{"formula": "zirconium trisulfide (ZrS₃)", "sg": "#11", "case": "silver incorporated on the zirconium sublattice (AgZr), 1 out of 8", "xc": "r2SCAN+D3(BJ)", "net spin magnetization integrated over the cell [Bohr magnetons]": 0.999, "maximum site-projected spin moment [Bohr magnetons]": 0.148}
{"formula": "InNiSb", "sg": "F-43m", "case": "(110) surface, 10.9 Å film", "xc": "HSE06 hybrid DFT", "remark": "doubtful: it includes the strain energy of another functional's geometry", "surface energy per unit area [J m⁻²]": 0.67}
{"formula": "Al₅As₄Bi", "sg": "#82", "xc": "PET-OMat-S+D3(BJ) (machine-learned potential)", "average volume per atom [Å³ per atom]": 24.4}
{"formula": "NbZr₂HfN₄", "sg": "#123", "xc": "r2SCAN meta-GGA", "a [Å]": 3.201, "lattice parameter c [Å]": 9.077, "density ρ [g/cm3]": 9.102, "mean nearest-neighbor separation [Å]": 2.227, "separation of the closest pair of atoms [Å]": 2.190}
{"formula": "(0 1 0) CdPb₅S₆ surface", "sg": "#12", "case": "18.5 Å thick layer", "xc": "HISS", "IP [eV]": 4.99}
{"formula": "AuPdPt₂Mg₄", "sg": "#166", "case": "gallium incorporated on the platinum sublattice (GaPt), 1 out of 8", "xc": "HSE06 hybrid DFT", "energy of substitution [eV]": 1.51}
{"formula": "(112̄0) ordered In₀.₂Ga₀.₈P surface", "sg": "#160", "case": "5.9 Å thick layer", "xc": "r2SCAN meta-GGA", "remark": "doubtful: it includes the strain energy of another functional's geometry", "surface energy per unit area [J m⁻²]": 0.88}
{"formula": "ScGeSbTe4", "sg": "P1", "case": "neutral Te vacancy (next to 2 Ge and 3 Sb), 28-atom cell", "xc": "TASK", "computed largest energy gap near the Fermi level [eV]": 0.464, "computed HOMO-LUMO energy gap ΔEHL [eV]": 0.464}
{"formula": "(1 1 0) PtRu surface", "sg": "#123", "case": "5.7 Å thick layer", "xc": "r2SCAN meta-GGA", "mean nearest-neighbor separation [Å]": 2.661, "geometric slab thickness excluding atomic radii [Å]": 3.722, "separation of the closest pair of atoms [Å]": 2.648}
{"formula": "(1 1 0) ZnCaBaAs₂ surface", "sg": "#36", "case": "16.7 Å thick layer", "xc": "DFT (PBEsol)", "mean nearest-neighbor separation [Å]": 2.722, "geometric slab thickness excluding atomic radii [Å]": 16.06, "separation of the closest pair of atoms [Å]": 2.441}
{"formula": "WTa₄C₂N₃", "sg": "#8", "case": "neutral tantalum vacancy (VTa) (next to 4 C and 2 N), relative to the pure elements, supercell of 30 atoms", "xc": "HSE06 hybrid DFT", "remark": "doubtful: it includes the strain energy of another functional's geometry", "ΔEf [eV]": 5.96}
{"formula": "(101̄1) Fe₆MgGe₄ surface", "sg": "#166", "case": "8.4 Å thick layer", "xc": "DFT (PBEsol)", "mean nearest-neighbor separation [Å]": 2.414, "geometric slab thickness excluding atomic radii [Å]": 8.051, "separation of the closest pair of atoms [Å]": 2.289}
{"formula": "Sn₄Au₃Ba₂As", "sg": "#115", "case": "neutral arsenic-on-tin antisite defect (AsSn) (site 3 of 3), relative to the pure elements, supercell of 30 atoms", "xc": "DFT (PBEsol)", "ΔEf [eV]": 0.31}
{"formula": "Ga₃InNi₄La₂", "sg": "#115", "case": "neutral lanthanum-on-gallium antisite defect (LaGa) (4-fold site), periodic cell with 30 atoms", "xc": "HISS", "average DOS within approximately ±0.4 eV of the Fermi level [states/eV per atom]": 0.515}
{"formula": "La2PtCu3Al4", "sg": "P-4m2", "case": "Tl substituting for Al (site 2 of 3), 1 in 16", "xc": "r2SCAN meta-GGA", "average DOS within approximately ±0.4 eV of the Fermi level [states/eV per atom]": 0.600}
{"formula": "MnCo2Ge", "sg": "Fm-3m", "case": "Fe substituting for Co, 1 in 16", "xc": "PBEsol+DMFT", "largest lasting magnetic moment of any d shell in the paramagnetic regime [Bohr magnetons]": 3.374, "highest instantaneous on-site magnetic moment of the d electrons [Bohr magnetons]": 3.559}
{"formula": "CoAgCl₃", "sg": "#36", "xc": "EV93", "remark": "not the ground state", "net spin moment [μB per atom]": 0.60}
{"formula": "Bi₄PdRh", "sg": "#123", "xc": "HSE06 hybrid DFT", "elastic modulus C33 [GPa]": 133.2, "elastic modulus C44 [GPa]": 19.19, "VRH Poisson's ratio": 0.366, "vL (polycrystal) [km/s]": 3.276, "polycrystalline shear wave velocity [km/s]": 1.508, "θD from elastic constants [K]": 172.3}
{"formula": "Co₄NbSc", "sg": "#216", "case": "neutral scandium vacancy (VSc), periodic cell with 24 atoms", "xc": "r2SCAN meta-GGA", "avg. 1NN radial relaxation around the defect (+ outward, − inward) [Å]": -0.084, "largest atomic shift in the host crystal [Å]": 0.316}
{"formula": "Sr4CaO5", "sg": "I4/m", "case": "Cu substituting for Ca, 1 in 4", "xc": "r2SCAN meta-GGA", "energy of substitution [eV]": 6.13}
{"formula": "Y4HfN5", "sg": "I4/m", "case": "P substituting for N (next to 2 Hf and 4 Y), 1 in 15", "xc": "r2SCAN+rVV10", "energy of substitution [eV]": 2.41}
{"formula": "Cu₅Ni", "sg": "#38", "xc": "MACE-MPA-0 (machine-learned potential)", "average volume per atom [Å³ per atom]": 11.8}
{"formula": "Sn₃La₅Br", "sg": "#193", "case": "neutral tin-on-bromine antisite defect (SnBr), periodic cell with 36 atoms", "xc": "mBEEF", "average DOS within approximately ±0.4 eV of the Fermi level [states/eV per atom]": 0.810}
{"formula": "Zn₂HgTe₃", "sg": "#8", "case": "chlorine incorporated on the tellurium sublattice (ClTe) (site 1 of 6), 1 out of 18", "xc": "DFT-LDA", "computed largest energy gap near the Fermi level [eV]": 0.261, "computed HOMO-LUMO energy gap ΔEHL [eV]": 0.000}